Formula, Symmetry, Theory, Nearest-neighbour Hf–N distance [Å], Nearest-neighbour Hf–Co distance [Å]
CoHf₄N₂, Cmcm, DFT-r2SCAN, 2.23, 2.53